Q: What does MACE-MPA-0 (machine-learned potential) give for tetragonal NaHgSbO4 [I-4, #82] (remark: doubtful: it relaxed to a cell whose proportions differ from the given one's by over 8%)?
A: The ΔHf is -1.2 eV per atom.

Task: estimate the r²SCAN result for rhombohedral Sc2NaCuO4 [R-3m, #166] (2/2 superlattice).
Answer: ΔHf -2.7 eV per atom

Q: What does GGA-PBEsol give for tetragonal Ba2Bi [I4/mmm, #139]?
A: The ΔHf is -0.8 eV per atom.

Task: estimate the rVV10 result for cubic TiIrZnAl [F-43m, #216].
Answer: ΔHf -0.6 eV per atom

Task: estimate the HSE result for HfCu [P4/nmm].
Answer: ΔHf -0.1 eV per atom

Task: estimate the MACE-MPA-0 (machine-learned potential) result for monoclinic Sr2TlTaO6 [C2/m, #12].
Answer: ΔHf -2.6 eV per atom

Q: What does HSE give for monoclinic ordered CdS0.75Se0.25 [Cm, #8]?
A: The ΔHf is -0.8 eV per atom.

Q: What does GGA-PBEsol give for tetragonal MgLu2Al7 [P-4m2, #115]?
A: The ΔHf is -0.1 eV per atom.

Task: estimate the GGA-PBEsol result for rhombohedral CdAlSbSe [R3m, #160].
Answer: ΔHf -0.4 eV per atom

Task: estimate the OFR2 result for Ga4AsBi3 [P-43m].
Answer: ΔHf -0.1 eV per atom

Q: What does revTPSS give for trigonal MgSc2C2 [P-3m1, #164] (remark: doubtful: it includes the strain energy of another functional's geometry)?
A: The ΔHf is -0.3 eV per atom.

Q: What does r²SCAN give for monoclinic Sc5Rh [C2/m, #12]?
A: The ΔHf is -0.3 eV per atom.